tetragonal Al5 Fe4 Ga1 [P4/mmm], Li_Ga, 1 in 4 by r2SCAN (remark: doubtful) -> density of states within about 0.4 eV of the Fermi energy 0.450 states/eV per atom, near-EF spin polarization -30.82 %, M_tot per cell 10.98 μB, max. atomic spin moment ms 2.518 μB
HfCrFeAl [F-43m], Os substituting for Fe, 1 in 8 by PBEsol -> substitutional energy -0.3 eV
hexagonal Ce6 Co1 Sn2 [P-62m] by PBEsol -> density of states within about 0.4 eV of the Fermi energy 3.788 states/eV per atom, frequency of the highest optical mode at Γ in the computed cell 167.2 cm^-1
(1 1 0) tetragonal Cd1 Pb2 S1 Se2 surface [I4mm], 11.9 Å film by mBEEF -> conduction band minimum below the vacuum level 3.9 eV
orthorhombic Ag1 C4 N3 [Ima2], B_C (site 3 of 3), 1 in 32 by BEEF-vdW -> M_tot per cell 1.001 μB, max. atomic spin moment ms 0.185 μB
(1 1 0) orthorhombic Ba4 O1 P2 surface [Cmce], 16.2 Å film by HISS+SOC -> ionization potential 2.9 eV
hexagonal Ba1 Ga1 Zn1 [P63/mmc], neutral V_Zn, 24-atom cell, from the pure elements by PET-OMAD-S (machine-learned potential) -> defect formation enthalpy ΔHf 0.8 eV
monoclinic As2 B1 K3 [C2/c], Te_As, 1 in 8 by LDA -> M_tot per cell 0.941 μB, max. atomic spin moment ms 0.467 μB
orthorhombic Cd1 Pb1 Rb2 [Cmcm] by HSE06 -> calculated density 4.621 g cm⁻³, nearest-neighbor distance averaged over all atoms 3.403 Å, a-axis lattice constant 11.62 Å, b lattice parameter 8.855 Å, c-axis lattice parameter 6.855 Å, average distance from Rb to its 15 nearest neighbors 4.245 Å
Ta2Mo9 [P-1], Hf substituting for Ta, 1 in 6 by HSE06 -> density of states within about 0.4 eV of the Fermi energy 0.386 states/eV per atom
Ba2In7Al [P-4m2], neutral In vacancy (site 3 of 5), 30-atom cell by r2SCAN -> average outward movement of the atoms coordinating the defect site -0.247 Å, maximum host-atom displacement 0.248 Å
monoclinic Cd1 Hg3 Te5 Zn1 [Cm], neutral V_Te (site 2 of 5), 30-atom cell, from the pure elements by LDA (remark: doubtful: it includes the strain energy of another functional's geometry) -> defect formation enthalpy ΔHf 3.0 eV